Computed values

Sc₅Bi₄Se (I4/mmm), (100)-oriented surface, d_slab = 8.3 Å / vdW-DF2 / N(E) within ~0.2 eV of EF: 0.559 states/eV per atom
AuSn2 (C2/c), (001) surface, 6.4 Å film / r2SCAN (remark: doubtful) / N(E) within ~0.2 eV of EF: 0.545 states/eV per atom
Au₂Ag₃, (0001) film, approximately 12 Å thick, {111} in cubic notation, with palladium replacing the outermost silver / r2SCAN / N(E) within ~0.2 eV of EF: 0.523 states/eV per atom
ScHfSn, (100) film, about 8 Å thick ({110} on the underlying tetragonal axes), with Ti for the outermost Sc / r2SCAN / N(E) within ~0.2 eV of EF: 0.737 states/eV per atom / near-EF spin polarization: 39.22 % / maximum local spin moment: 1.208 Bohr magnetons
Mg2TaPt3 (P4/mmm), (101) surface, 11.1 Å film / LDA / N(E) within ~0.2 eV of EF: 0.456 states/eV per atom
Hf₂CSb (R-3m), (11-20)-oriented surface, d_slab = 10.1 Å / SOGGA / N(E) within ~0.2 eV of EF: 0.558 states/eV per atom
Co₂PtNi₂ (C2/m), (001)-oriented surface, d_slab = 4.0 Å / HSE06 (remark: doubtful: the run may have ended in a false, metastable or unconverged electronic or spin state) / N(E) within ~0.2 eV of EF: 0.311 states/eV per atom / near-EF spin polarization: -18.69 % / maximum local spin moment: 2.170 Bohr magnetons
ScGe, (001) film, ~10 Å thick / r²SCAN-L / N(E) within ~0.2 eV of EF: 0.760 states/eV per atom
Hf₆MoAl (I4/mmm), (100)-oriented surface, d_slab = 4.5 Å / HSEsol / N(E) within ~0.2 eV of EF: 0.754 states/eV per atom
Pd₃AuSn₆ (R-3m) / HSE06 / N(E) within ~0.2 eV of EF: 0.292 states/eV per atom
Ti₄InSbN₂ (P-6m2), (11-20)-oriented surface, d_slab = 7.9 Å / r²SCAN+D3(BJ)-ATM / N(E) within ~0.2 eV of EF: 0.593 states/eV per atom
SrLa5Ag6, (010) film, about 8 Å thick ({110} on the underlying cubic axes), with Cu for the outermost Ag / HSE06 / N(E) within ~0.2 eV of EF: 0.761 states/eV per atom
Y2AgSe (Cmcm), (110) surface, 11.7 Å film / PBEsol / N(E) within ~0.2 eV of EF: 0.737 states/eV per atom
Ta₂Mn (I4/mmm), (001)-oriented surface, d_slab = 4.8 Å / r2SCAN / N(E) within ~0.2 eV of EF: 1.017 states/eV per atom / near-EF spin polarization: 18.93 % / maximum local spin moment: 0.888 Bohr magnetons
Y₃Pd₂Al (P4/mmm), (110)-oriented surface, d_slab = 9.8 Å / AM05 / N(E) within ~0.2 eV of EF: 0.615 states/eV per atom
LaScP₂ (R-3m), (11-20)-oriented surface, d_slab = 11.9 Å / r2SCAN / N(E) within ~0.2 eV of EF: 0.182 states/eV per atom
Ag₅Al₂ (R-3m) / PBEsol / N(E) within ~0.2 eV of EF: 0.278 states/eV per atom / arithmetic mean of the Voigt and Reuss shear moduli: 35.44 GPa / modulus of elasticity (Hill average): 96.20 GPa / C11: 162.3 GPa / C12: 93.92 GPa / C13: 75.83 GPa
Ru3PtNi2 (Pmma), (100) surface, 3.7 Å film / HSEsol (remark: doubtful) / N(E) within ~0.2 eV of EF: 0.788 states/eV per atom
Y₂Pt₆Al, (001) film, thickness ≈ 12 Å, indices referred to the ordered cell, Cu substituted for the outermost Pt / PBEsol / N(E) within ~0.2 eV of EF: 0.426 states/eV per atom
Pd₂ZnIn (Fm-3m), (110)-oriented surface, d_slab = 8.9 Å / r2SCAN / N(E) within ~0.2 eV of EF: 0.406 states/eV per atom
CaScZnGa (F-43m), (110)-oriented surface, d_slab = 12.2 Å / r²SCAN+SOC / N(E) within ~0.2 eV of EF: 0.484 states/eV per atom
Rh₅Pd (P4/mmm) / PBEsol / N(E) within ~0.2 eV of EF: 1.476 states/eV per atom
CaYPt₂, (110) film, thickness ≈ 10 Å, indices referred to the ordered cell, Sc substituted for the outermost Ca / HSE06 / N(E) within ~0.2 eV of EF: 0.454 states/eV per atom
Y₃AuZn₂ (P4/mmm), (110)-oriented surface, d_slab = 5.0 Å / PBEsol / N(E) within ~0.2 eV of EF: 1.299 states/eV per atom